r²SCAN shifted to the HSE06 gap with spin–orbit coupling gives lithium strontium bismuth sulfide (LiSrBiS3) in #11 a calculated onset above band gap of 0.05 eV, an onset of direct absorption at 10 per μm of 2.38 eV, a direct absorption at 589 nm of 2.8 per μm and an efficiency of an ideal solar cell 0.5 μm thick by direct absorption of 22.4 %. r²SCAN+U predicts that copper nickel oxide (CuNiO2) in #194 has an absorption of a small sphere in water (400 to 700 nm) of 18 μm²/μm³ and an absorption of a small sphere in water (700 to 1350 nm) of 19 μm²/μm³. r²SCAN+rVV10 gives Ag3PtBr6F2 in #12 a states at Fermi level with spin-orbit coupling of 0.40 per eV per atom. r²SCAN gives La6IrPt5 intermetallic in #12 a states at Fermi level with spin-orbit coupling of 0.49 per eV per atom and a cohesive energy with spin-orbit coupling of 5.70 eV/atom.